compound & space group & theory & bulk modulus [GPa] \\
\hline
BaYSe2F & P4/mmm, #123 & PBEsol & 60 \\
WRu6Al5 & Cmmm, #65 & PBEsol & 240 \\
C4Cl3CoO4Ge & R3, #146 & rVV10 & 11 \\
Mn2CoFe3 & Cmmm & SevenNet-l3i5 (machine-learned potential) & 300 \\
Nb4B2SnSe & P-6m2 & MACE-MPA-0 (machine-learned potential) & 143 \\
Hg4ZnSeTe4 & R3m & SevenNet-l3i5 (machine-learned potential) & 36 \\
ScCuAlSn & Pmmm, #47 & SevenNet-l3i5 (machine-learned potential) & 82 \\
Zn4N & Pm-3m, #221 & PET-OMAD-S (machine-learned potential) & 99 \\